Computed values

With r2SCANh, we obtain for W8Sb16O47S (P1) a mean atomic volume of 14.5 Å^3/atom.
Calculations on RuGaAl (I4mm) with DFT (r2SCAN) yield a mean atomic volume of 13.8 Å^3/atom.
With r2SCAN+U, we obtain for KNi4O8 (R-3m) a mean atomic volume of 13.6 Å^3/atom.
Calculations on Sn2O2I (I4/mmm) with r2SCAN+rVV10 yield a mean atomic volume of 19.5 Å^3/atom.
Calculations on Nb₇LiO₁₂ (P2₁/c, no. 14) with DFT (r2SCAN) yield a mean atomic volume of 12.6 Å^3/atom.
With DFT (r2SCAN), we obtain for AlCu₅PtRbAs₂ (P3m1, no. 156) a mean atomic volume of 17.6 Å^3/atom.
With DFT (r2SCAN), we obtain for Na8Mg2In4SnGeTeSe4S11 (P1) a mean atomic volume of 27.5 Å^3/atom.
Calculations on NdB₃C₃ (R3̄c, no. 167) with DFT (r2SCAN) yield a mean atomic volume of 12.2 Å^3/atom.
With DFT (r2SCAN), we obtain for Pt₁₀As₃Te₁₇ (Pm, no. 6) (without spin polarization) a mean atomic volume of 24.9 Å^3/atom.
Calculations on Ni₆Bi₂O₉ (P3̄, no. 147) with r2SCAN+U yield a mean atomic volume of 13.5 Å^3/atom.
Calculations on FePd (iron palladium) (P4/mmm, no. 123) with DFT (r2SCAN) yield a mean atomic volume of 13.6 Å^3/atom.
Calculations on Hf₁₂HgTl₂Pb₄B₆Bi₃ (P6̄m2, no. 187) with r2SCAN+rVV10 yield a mean atomic volume of 20.8 Å^3/atom.
Calculations on Bi₂₄Pd₈Ba (Pm3̄, no. 200) with r2SCAN+rVV10 yield a mean atomic volume of 29.2 Å^3/atom.
Calculations on Cu2Hg2Zn (I4/mmm) with DFT (r2SCAN) yield a mean atomic volume of 16.1 Å^3/atom.
Calculations on La2ScAlO6 (P21/c) with DFT (r2SCAN) yield a mean atomic volume of 12.1 Å^3/atom.
With DFT (r2SCAN), we obtain for SnBi₂Sr₅O₁₂ (P2₁/c, no. 14) a mean atomic volume of 14.8 Å^3/atom.